{"formula": "a-InGaZnO4", "case": "O atom (bonded to 3 In; 3.59 Å from the defect) at an O vacancy holding one H (charge -1; as H on metal; the missing O was bonded to 2 Ga and 1 Zn; nearest metals Ga at 1.9 Å, Zn at 2.1 Å, Ga at 2.7 Å, Ga at 3.1 Å and Zn at 3.4 Å)", "xc": "LAK on r²SCAN geometries", "remark": "such values missed their lab check; a learned potential made the glass; it may ionize in a larger cell; metals trap two of the electrons, and in HSE06 such forms are almost never as stable as charge +1", "¹⁷O quadrupole coupling constant (C_Q) [MHz]": 4.24}